First-principles data

Calculations on thermal ALD of RuAl on Al-terminated RuAl(100) from Ru(tmm)(CO)3, then Al(CH3)2Cl, then H2 (doses: 10 Pa for 2 s then 100 Pa for 10 s then 100 Pa for 10 s, with 5 s purges, tmm: trimethylenemethane) with a mean-field microkinetic model on RPBE//rev-vdW-DF2 (worse than guessing on published processes) (remark: this model missed its lab check; growth from the precursor alone may be false; the model has no sink for the precursor's carbon, so any that stays limits growth; the cycles deposit an excess of the co-reactant's metal, with solid C favoured; the co-reactant alone keeps depositing its own metal) yield a net Al loading per cycle at T = 300 °C of 2.1 atoms/nm², a net Ru loading per cycle at T = 300 °C of 0.00 atoms/nm², a net Al loading per cycle at T = 400 °C of 96 atoms/nm² and a net Ru loading per cycle at T = 400 °C of 0.00 atoms/nm².

Calculations on the TiAl thermal ALD recipe (pulse 1: Ti(CH₃CH(CH₃)O)4, pulse 2: Al(CH₃)₂Cl, pulse 3: H₂, substrate: Al-terminated γ-TiAl(110)) (doses: 10 Pa for 2 s then 100 Pa for 10 s then 100 Pa for 10 s, with 5 s purges) with a mean-field microkinetic model on rev-vdW-DF2 (worse than guessing on published processes) (remark: this model missed its lab check; the model has no sink for the precursor's carbon, so any that stays limits growth; some by-products' volatility is assumed; saturation is unsure, as dense layers rebuild the surface; no growth of TiAl, with solid TiC favoured; that may be false, as this functional puts deposition too far uphill; not yet steady) yield a net Al loading per cycle at T = 100 °C of 0.00 atoms/nm², a net Ti loading per cycle at T = 100 °C of 0.00 atoms/nm², a net Al loading per cycle at T = 200 °C of 0.00 atoms/nm² and a net Ti loading per cycle at T = 200 °C of -0.0056 atoms/nm².